Relaxed structures from a DFT study of Sc on C's site in C (Fd-3m)

They can include metastable forms, forms that only their symmetry keeps from distorting, and reference structures, such as a clean host or a free molecule. Many lattices were held, and may come from another functional. Learned potentials proposed many of the starting structures, and made any amorphous part.

A supercell with the defect (215 C and 1 Sc atoms, charge -1), relaxed in r2SCAN:
216
Lattice="0 0 10.6793 0 -10.6793 0 10.6793 0 0" pbc="T T T"
C 2.018 -4.688 0.232
C 4.2 -6.869 0.25
C 0.44 -10.238 0.444
C 4.007 -10.239 0.443
C 7.573 -10.243 0.445
C 2.228 -8.462 0.448
C 5.821 -8.491 0.449
C 9.341 -8.459 0.445
C 0.438 -6.672 0.448
C 7.569 -6.677 0.443
C 5.792 -4.898 0.448
C 9.34 -4.892 0.442
C 0.406 -3.076 0.447
C 4.002 -3.108 0.448
C 7.568 -3.11 0.444
C 2.222 -1.33 0.442
C 5.789 -1.331 0.445
C 9.335 -1.326 0.445
C 6.694 -9.364 1.332
C 10.213 -9.366 1.338
C 3.114 -9.349 1.335
C 4.933 -7.603 1.307
C 8.454 -7.567 1.335
C 6.68 -5.784 1.335
C 10.229 -5.785 1.334
C 1.294 -3.964 1.303
C 8.454 -4.003 1.335
C 3.115 -2.219 1.334
C 6.696 -2.203 1.338
C 10.214 -2.204 1.331
C 1.333 -0.445 1.335
C 4.897 -0.445 1.335
C 8.454 -0.445 1.335
C 1.294 -7.607 1.363
Sc 3.099 -5.767 1.35
C 4.937 -3.964 1.363
C 2.222 -10.239 2.227
C 5.789 -10.238 2.225
C 9.335 -10.244 2.225
C 0.406 -8.494 2.221
C 4.002 -8.462 2.222
C 7.568 -8.459 2.225
C 5.792 -6.671 2.222
C 9.34 -6.678 2.227
C 0.438 -4.899 2.22
C 7.569 -4.892 2.227
C 2.23 -3.108 2.22
C 5.824 -3.075 2.222
C 9.342 -3.111 2.225
C 0.441 -1.332 2.225
C 4.008 -1.33 2.227
C 7.574 -1.325 2.224
C 2.019 -6.887 2.431
C 4.218 -4.688 2.432
C 1.327 -9.361 3.123
C 4.894 -9.345 3.115
C 8.452 -9.348 3.118
C 6.676 -7.564 3.115
C 10.218 -7.573 3.123
C 8.455 -5.785 3.117
C 6.692 -3.997 3.123
C 10.234 -4.006 3.114
C 1.336 -2.225 3.114
C 4.903 -2.208 3.123
C 8.457 -2.222 3.117
C 3.115 -0.445 3.117
C 6.678 -0.442 3.118
C 10.231 -0.448 3.117
C 3.087 -7.607 3.156
C 1.294 -5.816 3.156
C 4.937 -5.756 3.156
C 3.146 -3.964 3.156
C 0.441 -10.241 4.009
C 4.005 -10.238 4.009
C 7.564 -10.234 4.006
C 2.228 -8.494 4.044
C 5.783 -8.453 4.003
C 9.338 -8.459 4.009
C 0.407 -6.672 4.043
C 4.002 -6.671 4.012
C 7.568 -6.675 4.01
C 2.23 -4.899 4.012
C 5.825 -4.898 4.044
C 9.342 -4.895 4.009
C 0.447 -3.117 4.003
C 4.002 -3.076 4.043
C 7.572 -3.111 4.009
C 2.225 -1.332 4.009
C 5.789 -1.328 4.009
C 9.345 -1.336 4.006
C 3.112 -9.365 4.916
C 6.674 -9.344 4.895
C 10.232 -9.347 4.897
C 1.327 -7.573 4.911
C 4.894 -7.564 4.896
C 8.452 -7.567 4.898
C 3.115 -5.785 4.9
C 6.696 -5.782 4.916
C 10.214 -5.788 4.915
C 1.336 -4.006 4.895
C 4.903 -3.997 4.912
C 8.457 -4.002 4.898
C 3.118 -2.204 4.915
C 6.677 -2.222 4.897
C 10.235 -2.226 4.894
C 1.332 -0.448 4.898
C 4.897 -0.443 4.898
C 8.454 -0.445 4.896
C 2.225 -10.244 5.794
C 5.786 -10.234 5.784
C 9.344 -10.235 5.785
C 0.441 -8.459 5.791
C 4.005 -8.459 5.788
C 7.564 -8.456 5.784
C 2.222 -6.678 5.789
C 5.789 -6.675 5.788
C 9.335 -6.675 5.794
C 0.441 -4.895 5.787
C 4.008 -4.892 5.789
C 7.574 -4.895 5.794
C 2.225 -3.11 5.788
C 5.789 -3.111 5.791
C 9.345 -3.114 5.784
C 0.444 -1.336 5.784
C 4.005 -1.326 5.794
C 7.566 -1.334 5.785
C 1.332 -9.348 6.677
C 4.897 -9.347 6.673
C 8.454 -9.345 6.675
C 3.115 -7.567 6.675
C 6.677 -7.567 6.673
C 10.231 -7.567 6.677
C 1.333 -5.785 6.675
C 4.897 -5.785 6.675
C 8.454 -5.785 6.675
C 3.115 -4.003 6.675
C 6.678 -4.002 6.677
C 10.231 -4.002 6.672
C 1.332 -2.222 6.672
C 4.897 -2.221 6.677
C 8.454 -2.224 6.675
C 3.115 -0.445 6.675
C 6.675 -0.445 6.675
C 10.233 -0.445 6.675
C 0.444 -10.234 7.565
C 4.004 -10.243 7.556
C 7.565 -10.235 7.564
C 2.224 -8.459 7.561
C 5.788 -8.458 7.559
C 9.345 -8.456 7.565
C 0.44 -6.675 7.561
C 4.007 -6.677 7.56
C 7.573 -6.674 7.556
C 2.222 -4.892 7.56
C 5.789 -4.894 7.561
C 9.335 -4.895 7.555
C 0.441 -3.111 7.557
C 4.005 -3.11 7.561
C 7.564 -3.114 7.565
C 2.225 -1.325 7.555
C 5.786 -1.335 7.565
C 9.344 -1.334 7.563
C 3.118 -9.364 8.435
C 4.902 -7.572 8.44
C 3.114 -5.784 8.449
C 6.694 -5.787 8.435
C 10.213 -5.782 8.433
C 1.327 -3.997 8.437
C 3.112 -2.203 8.433
C 6.676 -9.346 8.453
C 10.234 -9.344 8.455
C 1.335 -7.564 8.453
C 8.456 -7.567 8.452
C 4.894 -4.005 8.453
C 8.452 -4.002 8.451
C 6.674 -2.225 8.455
C 10.232 -2.223 8.452
C 1.332 -0.442 8.451
C 4.897 -0.447 8.452
C 8.454 -0.445 8.454
C 2.224 -10.238 9.34
C 5.788 -10.24 9.34
C 9.345 -10.234 9.343
C 0.446 -8.453 9.346
C 4.001 -8.491 9.308
C 7.57 -8.458 9.341
C 2.228 -6.671 9.337
C 5.821 -6.671 9.308
C 9.341 -6.675 9.34
C 0.405 -4.898 9.304
C 4.002 -4.898 9.337
C 7.568 -4.894 9.34
C 2.228 -3.075 9.304
C 5.783 -3.116 9.346
C 9.338 -3.111 9.34
C 0.441 -1.328 9.34
C 4.005 -1.331 9.34
C 7.564 -1.335 9.343
C 4.902 -9.359 10.227
C 1.335 -9.345 10.235
C 8.456 -9.347 10.232
C 3.143 -7.603 10.196
C 6.689 -7.572 10.227
C 10.233 -7.564 10.235
C 1.293 -5.756 10.192
C 4.933 -5.813 10.196
C 8.454 -5.785 10.232
C 3.086 -3.963 10.192
C 6.676 -4.005 10.235
C 10.217 -3.997 10.226
C 1.327 -2.208 10.226
C 4.894 -2.224 10.235
C 8.452 -2.221 10.232
C 3.115 -0.445 10.232
C 6.677 -0.447 10.232
C 10.231 -0.443 10.232
